MgBe2ZnS4 (P-42m) / PBEsol / relative permittivity ε_r (electronic contribution, averaged over directions) 5.270 / directionally averaged long-wavelength refractive index 2.296 / birefringence n_∥ − n_⊥ relative to the optic axis 0.028
RbCsMgBr2Cl2 (I4mm) / BLYP / relative permittivity ε_r (electronic contribution, averaged over directions) 2.788 / directionally averaged long-wavelength refractive index 1.670 / birefringence n_∥ − n_⊥ relative to the optic axis -0.002
K2GeBr4 (C2/m), +1% biaxial strain in the (001) plane / r²SCAN+D3(BJ) / relative permittivity ε_r (electronic contribution, averaged over directions) 3.689 / directionally averaged long-wavelength refractive index 1.921
Cs2NaLiSe2 (P-4m2) / r²SCAN+D3(BJ) / relative permittivity ε_r (electronic contribution, averaged over directions) 3.866 / directionally averaged long-wavelength refractive index 1.966 / birefringence n_∥ − n_⊥ relative to the optic axis -0.031
CsH2I (Pmmn) / HLE16 / relative permittivity ε_r (electronic contribution, averaged over directions) 2.232 / directionally averaged long-wavelength refractive index 1.494
La4O2Te3S (Cm) / PBEsol (remark: doubtful) / relative permittivity ε_r (electronic contribution, averaged over directions) 8.629 / directionally averaged long-wavelength refractive index 2.938
K2PoI6 (I4/m) / r2SCAN / relative permittivity ε_r (electronic contribution, averaged over directions) 4.678 / directionally averaged long-wavelength refractive index 2.163
Li3Cl2At (Imm2) / r²SCAN+D3(BJ) / relative permittivity ε_r (electronic contribution, averaged over directions) 2.904 / directionally averaged long-wavelength refractive index 1.704